Ga4In8Sb9P3 [Fmm2] / PBEsol / volume: 30.0 Å³ per atom
Hg3BeTe3S [R3m] / PBEsol / incompressibility: 47 GPa